Calculated properties

Task: estimate the PBE result for CuZnSe2 in Pmc21, #26.
Answer: density 5.358 g/cm³, mean distance to the nearest neighbour 2.415 Å, lattice constant a 3.918 Å, lattice constant b 6.852 Å, lattice constant c 6.622 Å and mean distance from the Se site to its 4 nearest neighbours 2.436 Å

Task: estimate the PBEsol result for TiO2 (titanium(IV) oxide) in P3121, #152.
Answer: density 2.250 g/cm³, mean distance to the nearest neighbour 1.807 Å, lattice constant a 5.707 Å, lattice constant c 6.268 Å and mean distance from the Ti site to its 4 nearest neighbours 1.807 Å
Experiment gives TiO2 (rutile, P42/mnm) a density of 4.24 g/cm³.

Task: estimate the PBEsol result for TiSiC2 in P3m1, #156 (ordered P3m1 structure with 12% unlike-atom pairs).
Answer: density 3.588 g/cm³, mean distance to the nearest neighbour 1.936 Å, lattice constant a 3.186 Å and lattice constant c 21.05 Å

Task: estimate the PBE+D3(BJ) result for SnMo3S8 in P-6m2.
Answer: density 5.003 g/cm³, mean distance to the nearest neighbour 2.447 Å, lattice constant a 3.258 Å, lattice constant c 23.94 Å and mean distance from the Sn site to its 6 nearest neighbours 2.513 Å

Task: estimate the PBE+D3(BJ) result for BiSbSeTe2 in Cm.
Answer: density 7.232 g/cm³ and mean distance to the nearest neighbour 3.012 Å

Task: estimate the rVV10 result for SiSI2 in C2/m, #12.
Answer: density 4.041 g/cm³, mean distance to the nearest neighbour 2.442 Å, lattice constant a 14.90 Å, lattice constant b 3.647 Å, lattice constant c 10.97 Å and β of the conventional cell 120.0 °

Q: What does PBE give for TaNb2C3 in C2/m, #12 (ordered variant in C2/m)?
A: The density is 9.906 g/cm³, the mean distance to the nearest neighbour is 2.233 Å, the lattice constant a is 5.486 Å, the lattice constant b is 9.509 Å, the lattice constant c is 5.490 Å and the β of the conventional cell is 109.4 °.

Task: estimate the PBEsol result for Mg3Sn3S5Se in P3m1.
Answer: density 4.363 g/cm³, mean distance to the nearest neighbour 2.718 Å, lattice constant a 3.888 Å, lattice constant c 19.43 Å and mean distance from the Sn site to its 6 nearest neighbours 2.878 Å